First-principles data

cadmium-doped GaSb (F-43m) with a dopant concentration of 2.7×10²⁰ atoms/cm³ (1.56% of the gallium replaced), periodic array of neutral dopants, at the undoped r2SCAN+rVV10 lattice, no spin-orbit coupling
functional: LAK on r²SCAN geometries
remark: not checked against measurements
number of valence-band holes per acceptor: 1

beryllium-doped InSb (F-43m) with a dopant concentration of 4.5×10²⁰ atoms/cm³ (3.12% of the indium replaced), periodic array of neutral dopants, at the undoped r2SCAN+rVV10 lattice, no spin-orbit coupling
functional: HSE06 on r²SCAN geometries
remark: not checked against measurements
number of valence-band holes per acceptor: 1
calculated intrinsic band gap of the host material: 0.317 eV